Calculated properties

## monoclinic aluminium niobate [C2/m]
G0W0 from r²SCAN results
electron Fermi-surface complexity factor from one-shot GW: 3.8
me* (G0W0, lightest direction): 0.72 mₑ
assured G₀W₀ conduction-band complexity factor: 2.7
assured electron DOS mass mde from one-shot GW: 2.70 mₑ